{"formula": "orthorhombic RuIr3", "sg": "Imm2", "xc": "r²SCAN", "mean nearest-neighbour (NN) distance of iridium for a coordination number of 12 [Å]": 2.709}
{"formula": "orthorhombic Sn2RhIr3Ti2", "sg": "C222", "xc": "r²SCAN", "mean nearest-neighbour (NN) distance of iridium for a coordination number of 12 [Å]": 2.815}
{"formula": "monoclinic IrNi7Ta4", "sg": "C2/m", "xc": "r²SCAN", "mean nearest-neighbour (NN) distance of iridium for a coordination number of 12 [Å]": 2.635, "mean nearest-neighbour (NN) distance of nickel for a coordination number of 12 [Å]": 2.648}